AlGa3O6 (space group Cm), Va_O (q = 0) (site 5 of 6), 30 atoms/cell
functional: PBEsol
mean outward shift of the defect site's first shell of neighbours: -0.115 Å
largest shift of a host atom: 0.392 Å

Al2NP (space group P3m1), N_P (q = 0), 72 atoms/cell
functional: PBE
mean outward shift of the defect site's first shell of neighbours: -0.303 Å
largest shift of a host atom: 0.363 Å

Ge3C (space group P3m1), Va_C (q = 0), 36 atoms/cell
functional: LDA
mean outward shift of the defect site's first shell of neighbours: -0.246 Å
largest shift of a host atom: 1.501 Å

MoWS3Se (space group P3m1), S_Mo (q = 0), 24 atoms/cell
functional: PBE+D3(BJ)
mean outward shift of the defect site's first shell of neighbours: 0.097 Å
largest shift of a host atom: 0.137 Å

AlGa2InAs4 (space group Pm), Ga_Al (q = 0), 32 atoms/cell
functional: PBE
mean outward shift of the defect site's first shell of neighbours: 0.014 Å
largest shift of a host atom: 0.017 Å

SnSiO4 (space group Cmmm), Va_Si (q = 0), 24 atoms/cell
functional: PBEsol
mean outward shift of the defect site's first shell of neighbours: 0.207 Å
largest shift of a host atom: 0.361 Å

Al2Ga2P3As (space group Pmm2), Al_P (q = 0) (site 1 of 2), 32 atoms/cell
functional: PBE
mean outward shift of the defect site's first shell of neighbours: 0.111 Å
largest shift of a host atom: 0.222 Å

Mo2TaB6 (space group P6/mmm), Va_B (q = 0) (site 2 of 2), 36 atoms/cell
functional: PBEsol
mean outward shift of the defect site's first shell of neighbours: -0.024 Å
largest shift of a host atom: 0.077 Å

MoWTa2C4 (space group Amm2), Va_Ta (q = 0) (site 1 of 2), 24 atoms/cell
functional: r2SCAN
mean outward shift of the defect site's first shell of neighbours: 0.125 Å
largest shift of a host atom: 0.172 Å

TaSiC2 (space group P3m1), Va_C (q = 0) (site 6 of 6), 36 atoms/cell
functional: PBEsol
mean outward shift of the defect site's first shell of neighbours: -0.058 Å
largest shift of a host atom: 0.401 Å

In2SbAs (space group P-4m2), Va_In (q = 0), 32 atoms/cell
functional: PBEsol
mean outward shift of the defect site's first shell of neighbours: -0.456 Å
largest shift of a host atom: 0.595 Å

Na2Sb4O11 (space group R-3c), neutral O vacancy (site 3 of 3), 34-atom cell
functional: r2SCAN
mean outward shift of the defect site's first shell of neighbours: -0.125 Å
largest shift of a host atom: 0.538 Å

SnGeSeTe (space group R3m), Va_Sn (q = 0), 28 atoms/cell
functional: PBEsol
mean outward shift of the defect site's first shell of neighbours: 0.131 Å
largest shift of a host atom: 0.174 Å

SrAl2B2O7 (space group R32), neutral Al vacancy, 36-atom cell
functional: PBEsol
mean outward shift of the defect site's first shell of neighbours: 0.239 Å
largest shift of a host atom: 0.898 Å

YLaO3 (space group P3m1), Va_O (q = 0) (12-fold site), 30 atoms/cell
functional: r2SCAN
mean outward shift of the defect site's first shell of neighbours: 0.025 Å
largest shift of a host atom: 0.084 Å

Co2NiSi6 (space group P-3m1), neutral Si vacancy (next to 4 Co), 36-atom cell
functional: LDA
mean outward shift of the defect site's first shell of neighbours: -0.031 Å
largest shift of a host atom: 0.098 Å

AlGaO3 (space group R-3), Al_Ga (q = 0), 40 atoms/cell
functional: PBEsol
mean outward shift of the defect site's first shell of neighbours: -0.050 Å
largest shift of a host atom: 0.063 Å

GeBiSbTe4 (space group R3m), Te_Bi (q = 0), 28 atoms/cell
functional: rev-vdW-DF2
mean outward shift of the defect site's first shell of neighbours: -0.002 Å
largest shift of a host atom: 0.144 Å

reidite (ZrSiO4) (space group I41/a), neutral Si-on-Zr antisite, 24-atom cell
functional: PBE
mean outward shift of the defect site's first shell of neighbours: -0.048 Å
largest shift of a host atom: 0.366 Å

Ba2AlNbO6 (space group P4/mmm), neutral O vacancy (next to 1 Al and 1 Nb), 30-atom cell
functional: PBE
mean outward shift of the defect site's first shell of neighbours: 0.124 Å
largest shift of a host atom: 0.150 Å

GeSi3O8 (space group C2/m), Va_O (q = 0) (site 3 of 3), 36 atoms/cell
functional: PBEsol
mean outward shift of the defect site's first shell of neighbours: -0.139 Å
largest shift of a host atom: 0.619 Å

NbW2ReS8 (space group Pmm2), neutral S vacancy (site 4 of 4), 24-atom cell
functional: rev-vdW-DF2
mean outward shift of the defect site's first shell of neighbours: -0.045 Å
largest shift of a host atom: 0.055 Å

Hf2TaC3 (space group P-3m1), neutral C vacancy (next to 6 Hf), 24-atom cell
functional: PBEsol
mean outward shift of the defect site's first shell of neighbours: 0.070 Å
largest shift of a host atom: 0.072 Å

Zn3S2Se (space group P3m1), Va_S (q = 0) (site 1 of 4), 36 atoms/cell
functional: PBEsol
mean outward shift of the defect site's first shell of neighbours: -0.245 Å
largest shift of a host atom: 0.528 Å

Zn6SSe3Te2 (space group P3m1), Va_Te (q = 0) (site 1 of 2), 36 atoms/cell
functional: PBE
mean outward shift of the defect site's first shell of neighbours: -0.220 Å
largest shift of a host atom: 0.813 Å

CuW2Ti2 (space group Cm), Va_Cu (q = 0), 25 atoms/cell
functional: PBEsol
mean outward shift of the defect site's first shell of neighbours: -0.016 Å
largest shift of a host atom: 0.090 Å

LaSi2TaO8 (space group I-4m2), neutral Si vacancy (site 1 of 2), 36-atom cell
functional: PBEsol
mean outward shift of the defect site's first shell of neighbours: -0.223 Å
largest shift of a host atom: 0.529 Å

MgCu2-type Mo2Hf, Va_Hf (q = 0), 24 atoms/cell
functional: PBEsol
mean outward shift of the defect site's first shell of neighbours: -0.007 Å
largest shift of a host atom: 0.009 Å

Si3Ge3N8 (space group Pm), neutral Si vacancy (site 1 of 3), 28-atom cell
functional: PBEsol
mean outward shift of the defect site's first shell of neighbours: 0.056 Å
largest shift of a host atom: 0.241 Å

ZnRhY2 (space group P4/mmm), Y_Zn (q = 0), 32 atoms/cell
functional: PBE
mean outward shift of the defect site's first shell of neighbours: 0.129 Å
largest shift of a host atom: 0.133 Å

Ge2SiN4 (space group Imma), neutral Ge vacancy (4-fold site), 28-atom cell
functional: PBEsol
mean outward shift of the defect site's first shell of neighbours: 0.253 Å
largest shift of a host atom: 0.415 Å

Si2CGe (space group P3m1), neutral Ge vacancy, 36-atom cell
functional: PBEsol
mean outward shift of the defect site's first shell of neighbours: -0.400 Å
largest shift of a host atom: 0.532 Å